Calculated properties

We ran GFN1-xTB (tight binding) on trigonal ordered In0.75Ga0.125Al0.125N (P3m1) (+1.5% biaxial strain in the (0001) plane) and found that its energy relative to the unstrained structure is 3.345 meV/atom and its avg. in-plane stress (+ = tension) is 2.193 GPa.
We ran r2SCAN+D3(BJ) on 2H-SnS2 (P-3m1) (+2% biaxial strain in the (0001) plane) and found that its energy relative to the unstrained structure is 8.644 meV/atom and its avg. in-plane stress (+ = tension) is 3.006 GPa.
When monoclinic Cu2WS2Se2 (P2) (+3% uniaxial strain along [010]) is calculated with rev-vdW-DF2, the energy relative to the unstrained structure is 4.859 meV/atom.
We ran MACE-MPA-0 (machine-learned potential) on orthorhombic HfZr2Nb2C2N3 (Imm2) (+1.6% uniaxial strain along [100]) and found that its energy relative to the unstrained structure is 3.171 meV/atom and its uniaxial stress (tension positive) is 5.324 GPa.
When monoclinic ordered W0.5Mo0.5Se2 (P21/m) (-1.2% uniaxial strain along [100]) is calculated with PBE+D3(BJ), the energy relative to the unstrained structure is 1.792 meV/atom and the uniaxial stress (tension positive) is -2.298 GPa.
We ran PET-MAD-S 1.6 (machine-learned potential) on Bi-I (+3% shear strain between [1-100] and [0001]) (remark: doubtful: it relaxed to a cell whose proportions differ from the given one's by over 8%) and found that its energy relative to the unstrained structure is 0.916 meV/atom and its tangential stress is 0.267 GPa.
When tetragonal Mn3FeNi4 (P4/mmm) (+1% biaxial strain in the (001) plane) is calculated with PET-OMat-S (machine-learned potential), the energy relative to the unstrained structure is 0.413 meV/atom and the avg. in-plane stress (+ = tension) is 0.517 GPa.
We ran GFN1-xTB (tight binding) on orthorhombic ZrMo3S8 (Pmm2) (+1.2% biaxial strain in the (010) plane) (remark: doubtful: it relaxed to a cell whose proportions differ from the given one's by over 8%) and found that its energy relative to the unstrained structure is 2.873 meV/atom and its avg. in-plane stress (+ = tension) is 2.027 GPa.
When triclinic Y6NiI10 (P-1) (+1.5% uniaxial strain along [001]) is calculated with PET-OMat-S (machine-learned potential), the energy relative to the unstrained structure is 0.787 meV/atom and the uniaxial stress (tension positive) is 0.408 GPa.
We ran PET-OMAD-S (machine-learned potential) on trigonal ordered HgSe0.5Te0.5 (P3m1) (-2.4% uniaxial strain along [11-20]) and found that its energy relative to the unstrained structure is 1.937 meV/atom and its uniaxial stress (tension positive) is -0.836 GPa.
We ran MACE-MPA-0 (machine-learned potential) on cubic MnS2 (Fd-3m) (+1.5% uniaxial strain along [111]) and found that its energy relative to the unstrained structure is 0.935 meV/atom and its uniaxial stress (tension positive) is 1.049 GPa.
When PbZnSe2 (R-3m) (-3.6% biaxial strain in the (0001) plane, other dimensions held) is calculated with SevenNet-l3i5 (machine-learned potential), the energy relative to the unstrained structure is 26.12 meV/atom and the avg. in-plane stress (+ = tension) is -5.172 GPa.